- hydroxylated hexagonal La2O3(0001), with 10.0 OH per nm², surface O atom (bonded to H and 3 La; 0.2 Å below the adsorbate-free surface's top heavy atom) beside reacted SiHCl3 (split into Cl2HSi (on O) and Cl (on La)), coverage 0.83 per nm²: r²SCAN ΔSCF on r²SCAN+rVV10 geometries (remark: its lab check passed, but had no case like this; one of several forms of this termination; the surface is metastable, as it has a lower form; the substrate's O line converged slowly; other products may be lower) initial-state part of the O 1s shift (relative to the substrate's own line) 0.62 eV
- Al2O3 on Ga-terminated GaAs(001), O atom (bonded to 1 Al at 1.81 Å and 2 Ga at 1.91 Å; 1.9 Å from the defect's centre; 0.3 Å into the amorphous Al2O3 from the interface) at a Ga dangling bond (backed by two As and one O) (charge 0; spin moment 1 μB; 0.5 Å into the GaAs from the interface) in a stack: PBEsol ΔSCF on HSE06 geometries (remark: atoms' shifts narrowly missed their lab check; one small model of the interface) initial-state part of the O 1s shift (relative to the mean line inside the amorphous Al2O3 without the defect) 0.08 eV, final-state (screening) part of the O 1s shift (relative to the mean line inside the amorphous Al2O3 without the defect) -1.29 eV